Relaxed structures from a DFT study of the reaction N2H4(g) + Cl* → N2H3* + HCl(g) (exchange with a surface group; the molecule's H atom bonds to the surface group's Cl atom, and the rest of the molecule stays on the surface) at a surface Ga atom on otherwise H-covered GaN(0001)

They can include metastable forms and reference structures, such as a clean host or a free molecule. Learned potentials proposed many of the starting structures, and made any amorphous part.

A slab (B3ClF9Ga48H17N48), relaxed in r2SCAN+rVV10 with the first 45 atoms held:
126
Lattice="11.0051 0 0 -5.5026 9.5307 0 0 0 27.5" pbc="T T F"
F 3.091 1.156 6
F 8.459 2.099 6
F -0.544 3.099 6
F -2.412 4.332 6
F 2.956 5.276 6
F 4.958 6.276 6
F 3.091 7.509 6
F -2.546 8.453 6
F -0.544 9.453 6
B 3.668 0 6.457
B -1.834 3.177 6.457
B 3.668 6.354 6.457
H 9.171 0 6.987
H 0.917 1.588 6.987
H 6.42 1.588 6.987
H 3.668 3.177 6.987
H 0.917 4.765 6.987
H 6.42 4.765 6.987
H -1.834 6.354 6.987
H -4.585 7.942 6.987
H 0.917 7.942 6.987
N 3.668 0 7.997
N 9.171 0 7.997
N 0.917 1.588 7.997
N 6.42 1.588 7.997
N -1.834 3.177 7.997
N 3.668 3.177 7.997
N 0.917 4.765 7.997
N 6.42 4.765 7.997
N -1.834 6.354 7.997
N 3.668 6.354 7.997
N -4.585 7.942 7.997
N 0.917 7.942 7.997
Ga 1.834 0 8.635
Ga 7.337 0 8.635
Ga -0.917 1.588 8.635
Ga 4.586 1.588 8.635
Ga 1.834 3.177 8.635
Ga 7.337 3.177 8.635
Ga -0.917 4.765 8.635
Ga 4.585 4.765 8.635
Ga -3.668 6.354 8.635
Ga 1.834 6.354 8.635
Ga -0.917 7.942 8.635
Ga 4.585 7.942 8.635
N 1.83 0 10.579
N 7.337 -0.001 10.565
N -0.915 1.585 10.579
N 4.587 1.593 10.581
N 1.835 3.177 10.567
N 7.332 3.177 10.578
N -0.915 4.77 10.579
N 4.587 4.761 10.581
N -3.668 6.355 10.565
N 1.83 6.354 10.579
N -0.914 7.939 10.579
N 4.588 7.945 10.579
Ga 3.668 -0.001 11.224
Ga 9.17 -0.001 11.225
Ga 0.918 1.589 11.226
Ga 6.421 1.587 11.224
Ga -1.834 3.177 11.223
Ga 3.667 3.177 11.23
Ga 0.917 4.765 11.226
Ga 6.421 4.767 11.224
Ga -1.835 6.355 11.225
Ga 3.668 6.354 11.224
Ga -4.585 7.942 11.227
Ga 0.918 7.942 11.227
N 3.668 0 13.188
N 0.919 1.593 13.162
N 6.425 1.581 13.159
N -1.835 3.177 13.184
N 3.661 3.177 13.171
N 0.919 4.761 13.162
N 6.425 4.772 13.159
N -1.84 6.356 13.16
N 3.668 6.354 13.188
N -4.582 7.939 13.163
N 0.92 7.945 13.163
N 3.662 9.528 13.16
Ga 1.808 0.001 13.811
Ga 4.604 1.605 13.8
Ga 10.098 1.564 13.803
Ga 7.309 3.177 13.805
Ga 4.604 4.749 13.8
Ga -0.907 4.79 13.803
Ga 1.808 6.353 13.811
Ga -0.903 7.92 13.809
Ga 4.599 7.965 13.809
Ga 1.824 3.177 13.852
Ga -3.667 6.357 13.853
Ga 1.836 9.528 13.853
N 1.811 0.005 15.77
N 4.606 1.604 15.765
N 10.095 1.567 15.757
N 1.823 3.177 15.77
N 7.311 3.177 15.76
N 4.606 4.75 15.765
N -0.91 4.787 15.757
N 1.811 6.349 15.77
N -3.667 6.358 15.759
N -0.904 7.925 15.767
N 4.598 7.96 15.767
N 1.835 9.527 15.759
Ga 9.169 3.177 16.04
Ga 3.667 -0.001 16.06
Ga 3.667 6.355 16.06
Ga 3.647 3.177 16.419
Ga 9.145 -0.001 16.521
Ga 0.916 1.604 16.535
Ga 6.447 1.565 16.53
Ga 0.916 4.75 16.535
Ga 6.447 4.789 16.53
Ga -1.86 6.355 16.521
Ga -4.572 7.92 16.525
Ga 0.931 7.965 16.525
H 0.852 1.567 18.075
H 6.467 1.574 18.072
H 0.851 4.787 18.075
H 6.467 4.78 18.072
H -1.828 6.356 18.066
H -4.586 7.945 18.071
H 0.917 7.939 18.071
H 3.674 9.529 18.066
Cl 3.669 3.178 18.586

A slab (B3ClF9Ga48H21N50), relaxed in r2SCAN+rVV10 with the first 45 atoms held:
132
Lattice="11.0051 0 0 -5.5026 9.5307 0 0 0 27.5" pbc="T T F"
F 3.091 1.156 6
F 8.459 2.099 6
F -0.544 3.099 6
F -2.412 4.332 6
F 2.956 5.276 6
F 4.958 6.276 6
F 3.091 7.509 6
F -2.546 8.453 6
F -0.544 9.453 6
B 3.668 0 6.457
B -1.834 3.177 6.457
B 3.668 6.354 6.457
H 9.171 0 6.987
H 0.917 1.588 6.987
H 6.42 1.588 6.987
H 3.668 3.177 6.987
H 0.917 4.765 6.987
H 6.42 4.765 6.987
H -1.834 6.354 6.987
H -4.585 7.942 6.987
H 0.917 7.942 6.987
N 3.668 0 7.997
N 9.171 0 7.997
N 0.917 1.588 7.997
N 6.42 1.588 7.997
N -1.834 3.177 7.997
N 3.668 3.177 7.997
N 0.917 4.765 7.997
N 6.42 4.765 7.997
N -1.834 6.354 7.997
N 3.668 6.354 7.997
N -4.585 7.942 7.997
N 0.917 7.942 7.997
Ga 1.834 0 8.635
Ga 7.337 0 8.635
Ga -0.917 1.588 8.635
Ga 4.586 1.588 8.635
Ga 1.834 3.177 8.635
Ga 7.337 3.177 8.635
Ga -0.917 4.765 8.635
Ga 4.585 4.765 8.635
Ga -3.668 6.354 8.635
Ga 1.834 6.354 8.635
Ga -0.917 7.942 8.635
Ga 4.585 7.942 8.635
N 1.829 0 10.58
N -0.915 1.584 10.579
N 4.586 1.594 10.582
N 1.835 3.179 10.569
N 7.332 3.178 10.58
N -0.912 4.769 10.581
N 4.587 4.761 10.578
N 1.829 6.353 10.576
N 7.335 6.354 10.565
N -0.912 7.939 10.581
N 4.587 7.945 10.576
N 1.834 9.528 10.567
Ga 3.668 0 11.22
Ga 0.918 1.59 11.222
Ga 6.422 1.586 11.22
Ga -1.834 3.177 11.221
Ga 3.668 3.181 11.233
Ga 0.921 4.77 11.232
Ga 6.416 4.767 11.227
Ga -1.836 6.354 11.22
Ga 3.666 6.354 11.223
Ga 0.922 7.937 11.233
Ga 6.416 7.941 11.227
Ga 3.669 9.526 11.227
N 3.668 0 13.187
N 0.918 1.594 13.16
N 6.425 1.582 13.157
N 3.663 3.184 13.175
N 9.17 3.176 13.186
N 0.927 4.769 13.171
N 6.416 4.774 13.163
N -1.841 6.356 13.154
N 3.665 6.354 13.171
N 0.928 7.937 13.171
N 6.416 7.938 13.162
N 3.664 9.522 13.161
Ga 4.604 1.61 13.79
Ga 10.097 1.558 13.797
Ga 1.825 3.178 13.844
Ga 7.305 3.18 13.795
Ga -0.903 4.792 13.793
Ga 4.588 4.773 13.826
Ga -3.669 6.357 13.839
Ga -0.9 7.917 13.795
Ga 4.585 7.941 13.828
Ga -3.699 9.529 13.798
Ga 1.838 9.527 13.843
Ga 1.839 6.353 13.852
N -0.915 4.788 15.749
N 1.813 0.008 15.762
N 7.338 -0.001 15.753
N 4.609 1.602 15.762
N 10.095 1.567 15.758
N 1.822 3.174 15.768
N 7.312 3.175 15.756
N 4.595 4.762 15.769
N -3.666 6.358 15.75
N 1.83 6.35 15.801
N -0.91 7.922 15.756
N 4.594 7.949 15.756
Ga -1.835 3.177 16.028
Ga -1.836 9.529 16.043
Ga 3.654 3.183 16.383
Ga 3.675 6.362 16.355
Ga 0.917 1.604 16.528
Ga 6.45 1.563 16.522
Ga 0.912 4.754 16.508
Ga 6.436 4.785 16.489
Ga -1.863 6.354 16.509
Ga 6.423 7.927 16.479
Ga 0.925 7.962 16.488
Ga 3.653 9.515 16.49
H 6.448 4.8 18.045
H 6.412 7.938 18.039
H 0.867 7.995 18.045
H 3.665 9.479 18.047
H 0.855 1.556 18.07
H 6.471 1.579 18.066
H 0.81 4.732 18.055
H -1.83 6.359 18.057
N 3.927 6.391 18.392
Cl 3.665 3.14 18.587
H 4.512 5.582 18.619
H 4.5 7.204 18.623
H 2.142 7.022 19.026
H 2.425 5.441 19.27
N 2.843 6.365 19.365

A slab (B3ClF9Ga48H21N50), relaxed in r2SCAN+rVV10 with the first 45 atoms held:
132
Lattice="11.0051 0 0 -5.5026 9.5307 0 0 0 27.5" pbc="T T F"
F 3.091 1.156 6
F 8.459 2.099 6
F -0.544 3.099 6
F -2.412 4.332 6
F 2.956 5.276 6
F 4.958 6.276 6
F 3.091 7.509 6
F -2.546 8.453 6
F -0.544 9.453 6
B 3.668 0 6.457
B -1.834 3.177 6.457
B 3.668 6.354 6.457
H 9.171 0 6.987
H 0.917 1.588 6.987
H 6.42 1.588 6.987
H 3.668 3.177 6.987
H 0.917 4.765 6.987
H 6.42 4.765 6.987
H -1.834 6.354 6.987
H -4.585 7.942 6.987
H 0.917 7.942 6.987
N 3.668 0 7.997
N 9.171 0 7.997
N 0.917 1.588 7.997
N 6.42 1.588 7.997
N -1.834 3.177 7.997
N 3.668 3.177 7.997
N 0.917 4.765 7.997
N 6.42 4.765 7.997
N -1.834 6.354 7.997
N 3.668 6.354 7.997
N -4.585 7.942 7.997
N 0.917 7.942 7.997
Ga 1.834 0 8.635
Ga 7.337 0 8.635
Ga -0.917 1.588 8.635
Ga 4.586 1.588 8.635
Ga 1.834 3.177 8.635
Ga 7.337 3.177 8.635
Ga -0.917 4.765 8.635
Ga 4.585 4.765 8.635
Ga -3.668 6.354 8.635
Ga 1.834 6.354 8.635
Ga -0.917 7.942 8.635
Ga 4.585 7.942 8.635
N 1.831 0 10.577
N -0.913 1.584 10.58
N 4.587 1.593 10.578
N 1.835 3.175 10.568
N 7.332 3.174 10.579
N -0.916 4.77 10.581
N 4.586 4.761 10.582
N -3.668 6.357 10.566
N 1.829 6.356 10.58
N -0.914 7.94 10.576
N 4.589 7.946 10.58
N 1.832 9.53 10.568
Ga 3.669 0 11.224
Ga 9.168 0 11.223
Ga 0.921 1.584 11.23
Ga 6.415 1.586 11.229
Ga 3.668 3.173 11.232
Ga 9.171 3.175 11.219
Ga 0.919 4.764 11.22
Ga 6.423 4.767 11.218
Ga -1.833 6.36 11.227
Ga 3.667 6.356 11.22
Ga -4.582 7.946 11.23
Ga 0.912 7.943 11.232
N 3.669 0 13.173
N 0.926 1.586 13.168
N 6.415 1.579 13.166
N 3.663 3.171 13.174
N 9.17 3.172 13.183
N 0.922 4.761 13.157
N 6.428 4.772 13.153
N -1.837 6.364 13.161
N 3.665 6.357 13.186
N -4.578 7.946 13.166
N 0.91 7.947 13.17
N 3.66 9.53 13.159
Ga 1.838 -0.001 13.84
Ga -0.9 1.56 13.798
Ga 4.587 1.584 13.829
Ga 1.825 3.176 13.841
Ga 7.306 3.173 13.794
Ga 4.605 4.748 13.782
Ga -0.906 4.792 13.783
Ga -3.666 6.358 13.839
Ga 1.802 6.356 13.805
Ga -0.92 7.943 13.84
Ga 4.602 7.968 13.798
Ga 1.832 9.527 13.846
N -0.904 4.777 15.733
N 4.614 4.761 15.747
N -3.668 6.356 15.75
N 4.593 1.601 15.776
N 10.099 1.563 15.761
N 1.823 3.179 15.766
N 7.315 3.179 15.757
N 1.809 6.349 15.773
N -0.919 7.933 15.78
N 4.592 7.963 15.76
N -3.672 9.529 15.778
N 1.833 9.526 15.759
Ga -1.831 3.174 16.024
Ga 3.666 6.357 16.046
Ga 3.656 3.19 16.375
Ga -1.835 9.527 16.353
Ga 0.926 1.59 16.508
Ga 6.436 1.573 16.491
Ga 0.912 4.746 16.524
Ga 6.449 4.794 16.517
Ga -1.85 6.343 16.475
Ga -4.573 7.928 16.485
Ga 0.914 7.961 16.502
Ga 3.639 9.528 16.515
H 6.443 1.56 18.049
H -1.828 6.237 18.026
H 6.389 7.922 18.043
H 0.912 1.562 18.061
H 0.818 4.787 18.064
H 6.468 4.782 18.06
H 0.884 7.966 18.061
H 3.672 9.526 18.064
N 3.801 0.187 18.387
H 4.776 0.413 18.602
Cl 3.651 3.378 18.573
H 3.311 1.045 18.661
H -1.557 7.869 19.109
H -3.059 8.458 19.115
N -2.097 8.698 19.349

A slab (B3ClF9Ga48H21N50), relaxed in r2SCAN+rVV10 with the first 45 atoms held:
132
Lattice="11.0051 0 0 -5.5026 9.5307 0 0 0 27.5" pbc="T T F"
F 3.091 1.156 6
F 8.459 2.099 6
F -0.544 3.099 6
F -2.412 4.332 6
F 2.956 5.276 6
F 4.958 6.276 6
F 3.091 7.509 6
F -2.546 8.453 6
F -0.544 9.453 6
B 3.668 0 6.457
B -1.834 3.177 6.457
B 3.668 6.354 6.457
H 9.171 0 6.987
H 0.917 1.588 6.987
H 6.42 1.588 6.987
H 3.668 3.177 6.987
H 0.917 4.765 6.987
H 6.42 4.765 6.987
H -1.834 6.354 6.987
H -4.585 7.942 6.987
H 0.917 7.942 6.987
N 3.668 0 7.997
N 9.171 0 7.997
N 0.917 1.588 7.997
N 6.42 1.588 7.997
N -1.834 3.177 7.997
N 3.668 3.177 7.997
N 0.917 4.765 7.997
N 6.42 4.765 7.997
N -1.834 6.354 7.997
N 3.668 6.354 7.997
N -4.585 7.942 7.997
N 0.917 7.942 7.997
Ga 1.834 0 8.635
Ga 7.337 0 8.635
Ga -0.917 1.588 8.635
Ga 4.586 1.588 8.635
Ga 1.834 3.177 8.635
Ga 7.337 3.177 8.635
Ga -0.917 4.765 8.635
Ga 4.585 4.765 8.635
Ga -3.668 6.354 8.635
Ga 1.834 6.354 8.635
Ga -0.917 7.942 8.635
Ga 4.585 7.942 8.635
N -0.916 1.586 10.58
N 4.586 1.594 10.582
N 1.836 3.178 10.569
N 7.332 3.182 10.58
N -0.913 4.771 10.581
N 4.587 4.761 10.578
N 1.831 6.353 10.577
N 7.335 6.352 10.569
N -0.915 7.937 10.579
N 4.589 7.943 10.576
N -3.674 9.529 10.579
N 1.834 9.527 10.563
Ga 0.919 1.589 11.221
Ga 6.424 1.588 11.214
Ga -1.835 3.18 11.221
Ga 3.668 3.183 11.235
Ga 0.92 4.768 11.23
Ga 6.412 4.769 11.235
Ga -1.837 6.354 11.227
Ga 3.669 6.352 11.224
Ga 0.918 7.938 11.227
Ga 6.418 7.941 11.231
Ga -1.836 9.528 11.218
Ga 3.669 9.525 11.221
N 6.433 1.584 13.146
N 0.92 1.592 13.158
N -1.836 3.183 13.186
N 3.664 3.185 13.179
N 0.925 4.765 13.167
N 6.406 4.775 13.177
N -1.842 6.354 13.166
N 3.67 6.35 13.175
N 0.921 7.939 13.162
N 6.421 7.937 13.167
N -1.836 9.527 13.182
N 3.665 9.521 13.152
Ga 1.807 0 13.806
Ga 4.61 1.603 13.77
Ga 10.095 1.561 13.784
Ga 1.824 3.175 13.843
Ga 7.305 3.182 13.797
Ga -0.898 4.793 13.802
Ga 1.835 6.355 13.832
Ga -0.902 7.92 13.804
Ga 4.588 7.944 13.823
Ga 1.838 9.526 13.83
Ga 4.58 4.769 13.851
Ga 7.334 6.355 13.853
N 4.63 1.592 15.721
N 10.09 1.573 15.735
N 4.597 7.954 15.75
N 1.838 9.525 15.738
N 1.816 0.012 15.775
N 1.82 3.168 15.768
N 7.311 3.184 15.76
N -0.902 4.789 15.769
N 4.573 4.753 15.823
N 1.826 6.355 15.764
N 7.335 6.353 15.768
N -0.911 7.927 15.77
Ga -1.835 3.18 16.027
Ga 3.672 0.01 16.063
Ga 3.661 6.376 16.345
Ga 3.651 3.136 16.387
Ga 0.902 1.605 16.529
Ga 6.454 1.559 16.506
Ga 0.936 4.764 16.502
Ga 6.43 4.783 16.516
Ga -1.861 6.356 16.522
Ga 6.421 7.929 16.487
Ga 0.932 7.958 16.478
Ga 3.653 9.529 16.466
H 6.496 1.562 18.049
H 6.383 7.934 18.048
H 0.954 7.952 18.041
H 3.665 9.529 18.024
H 0.754 1.561 18.063
H 0.955 4.793 18.06
H 6.429 4.78 18.074
H -1.825 6.357 18.071
N 3.661 6.702 18.371
Cl 3.614 2.616 18.533
H 2.827 7.256 18.583
H 4.441 7.333 18.571
H 2.92 5.055 19.211
H 4.529 5.093 19.161
N 3.716 5.663 19.389

A slab (B3F9Ga48H20N50), relaxed in r2SCAN+rVV10 with the first 45 atoms held:
130
Lattice="11.0051 0 0 -5.5026 9.5307 0 0 0 27.5" pbc="T T F"
F 3.091 1.156 6
F 8.459 2.099 6
F -0.544 3.099 6
F -2.412 4.332 6
F 2.956 5.276 6
F 4.958 6.276 6
F 3.091 7.509 6
F -2.546 8.453 6
F -0.544 9.453 6
B 3.668 0 6.457
B -1.834 3.177 6.457
B 3.668 6.354 6.457
H 9.171 0 6.987
H 0.917 1.588 6.987
H 6.42 1.588 6.987
H 3.668 3.177 6.987
H 0.917 4.765 6.987
H 6.42 4.765 6.987
H -1.834 6.354 6.987
H -4.585 7.942 6.987
H 0.917 7.942 6.987
N 3.668 0 7.997
N 9.171 0 7.997
N 0.917 1.588 7.997
N 6.42 1.588 7.997
N -1.834 3.177 7.997
N 3.668 3.177 7.997
N 0.917 4.765 7.997
N 6.42 4.765 7.997
N -1.834 6.354 7.997
N 3.668 6.354 7.997
N -4.585 7.942 7.997
N 0.917 7.942 7.997
Ga 1.834 0 8.635
Ga 7.337 0 8.635
Ga -0.917 1.588 8.635
Ga 4.586 1.588 8.635
Ga 1.834 3.177 8.635
Ga 7.337 3.177 8.635
Ga -0.917 4.765 8.635
Ga 4.585 4.765 8.635
Ga -3.668 6.354 8.635
Ga 1.834 6.354 8.635
Ga -0.917 7.942 8.635
Ga 4.585 7.942 8.635
N 7.338 0 10.571
N 4.588 1.59 10.581
N 10.089 1.58 10.582
N 1.832 3.177 10.566
N 7.334 3.17 10.579
N -0.917 4.769 10.58
N 4.589 4.761 10.576
N -3.668 6.36 10.563
N 1.826 6.356 10.573
N -0.913 7.943 10.583
N 4.588 7.95 10.574
N -3.671 9.528 10.584
Ga 3.669 0.002 11.233
Ga 0.916 1.587 11.223
Ga 6.417 1.584 11.232
Ga 3.667 3.176 11.222
Ga 9.172 3.173 11.223
Ga 0.918 4.769 11.223
Ga 6.427 4.767 11.212
Ga -1.834 6.358 11.222
Ga 3.666 6.36 11.211
Ga 0.921 7.942 11.234
Ga 6.412 7.942 11.233
Ga 3.668 9.525 11.239
N 6.44 4.773 13.138
N 3.67 0.007 13.209
N 0.918 1.588 13.16
N 6.412 1.581 13.177
N 3.66 3.18 13.157
N 9.173 3.169 13.19
N 0.92 4.768 13.157
N -1.836 6.362 13.157
N 3.665 6.36 13.152
N 0.928 7.944 13.171
N 6.406 7.936 13.171
N 3.663 9.518 13.181
Ga 4.591 1.628 13.825
Ga 10.102 1.554 13.808
Ga 1.825 3.18 13.827
Ga 7.308 3.179 13.797
Ga -0.905 4.792 13.789
Ga 4.605 4.773 13.761
Ga -3.665 6.359 13.838
Ga 1.836 6.35 13.827
Ga -0.894 7.92 13.809
Ga -3.702 9.524 13.806
Ga 4.578 7.932 13.854
Ga 1.834 9.529 13.863
N 1.815 3.18 15.742
N -0.921 4.787 15.747
N 4.649 4.763 15.659
N -3.655 6.366 15.747
N 7.33 0.005 15.779
N -0.899 1.557 15.778
N 4.572 1.642 15.832
N 7.319 3.167 15.759
N 1.83 6.338 15.763
N -0.897 7.933 15.774
N 4.574 7.919 15.807
N -3.698 9.526 15.77
Ga -1.831 3.169 16.029
Ga 3.662 0.004 16.051
Ga 3.68 6.284 16.304
Ga 3.647 3.286 16.401
Ga 0.938 1.609 16.508
Ga 6.439 1.575 16.54
Ga 0.907 4.756 16.479
Ga 6.441 4.789 16.467
Ga -1.861 6.359 16.51
Ga 0.947 7.942 16.507
Ga 6.419 7.91 16.512
Ga 3.646 9.508 16.526
H 0.831 4.783 18.039
H 6.435 4.811 18.02
H 0.986 1.617 18.064
H 6.435 1.61 18.089
H -1.823 6.35 18.06
H 0.961 7.897 18.064
H 6.427 7.922 18.068
H 3.668 9.524 18.08
N 3.637 4.009 18.183
N 3.59 5.47 18.221
H 2.704 5.776 18.628
H 2.931 3.674 18.826
H 4.346 5.795 18.824
